Compound & System & Theory & Remark & Greatest force pulling the Si2Br5 back [eV/Å] & Rise of the Si2Br5 at the greatest force [Å] & Angle of its flight from the normal (as the Si2Br5 comes clear) [degrees] & Kinetic energy of its lateral motion (as the Si2Br5 comes clear) [eV] & Kinetic energy of its rotation and vibration (as the Si2Br5 comes clear) [eV] & Kinetic energy of the slab (as the Si2Br5 comes clear) [eV] \\
\hline
clean Si(100)-p(2×2) buckled-dimer surface after addition of 13.5 Br atoms per nm² & recoil ejection of Si2Br5 from the surface, 1.925 eV of recoil energy imparted along the outward normal to the entire Si2Br5 moiety, attached via 1 Si–Si bond with its Si lying 3.48 Å beneath the topmost atom, 1.18 nm² simulation cell, 0 K, single run & r2SCAN molecular dynamics & may be off, as the trajectory didn't conserve energy well & 1.80 & 0.910 & 32 & 0.02 & 0.04 & 0.14 \\